Calculated properties

C-doped GaAs (F-43m, 6.25% of Ga sites substituted, 1.4×10²¹ cm⁻³), periodic charge-neutral doping, pristine r2SCAN lattice constants, SOC not included by LAK on r2SCAN geometries (remark: not checked against measurements; its carriers are neither clearly free nor bound) -> change in VBM energy due to doping, with the host atom cores as reference -0.051 eV, spectral weight retained by the valence band edge 93 %, C share of the VB edge 1.2 %, VBM spin splitting (minority − majority) 0.012 eV
InGaZnO4 (R3m) with Be on 25% of the Zn sites (3.1×10²¹ cm⁻³), crystal with Ga and Zn in separate layers, periodic array of neutral dopants, at the undoped r2SCAN lattice, no spin-orbit coupling by TASK on r2SCAN geometries (remark: not checked against measurements) -> change in VBM energy due to doping, with the host atom cores as reference -0.179 eV, spectral weight retained by the valence band edge 70 %, Be share of the VB edge 0.2 %, doping-induced conduction band edge shift (aligned at the host cores) 0.046 eV, retained spectral weight at the conduction band minimum (CBM) 99 %, Be character at the bottom of the conduction band 1.2 %
SiGe (F-43m) with Al on 1.56% of the Ge sites (3.7×10²⁰ cm⁻³), ordered alloy, periodic array of neutral dopants, at the undoped r2SCAN lattice, no spin-orbit coupling by r2SCAN (remark: not checked against measurements) -> change in VBM energy due to doping, with the host atom cores as reference 0.059 eV, spectral weight retained by the valence band edge 96 %, Al share of the VB edge 1.4 %, doping-induced conduction band edge shift (aligned at the host cores) 0.025 eV, retained spectral weight at the conduction band minimum (CBM) 99 %, Al character at the bottom of the conduction band 0.3 %
InAs (F-43m) with Se on 3.7% of the As sites (6.6×10²⁰ cm⁻³), periodic array of neutral dopants, at the undoped r2SCAN+rVV10 lattice, no spin-orbit coupling by LAK on r2SCAN geometries (remark: not checked against measurements) -> change in VBM energy due to doping, with the host atom cores as reference -0.067 eV, spectral weight retained by the valence band edge 97 %, Se share of the VB edge 1.3 %, doping-induced conduction band edge shift (aligned at the host cores) -0.096 eV, retained spectral weight at the conduction band minimum (CBM) 98 %, Se character at the bottom of the conduction band 1.9 %